AlBAs2 (R3m), under 20 GPa pressure by r2SCAN+D3(BJ) => volume 15 Å^3/atom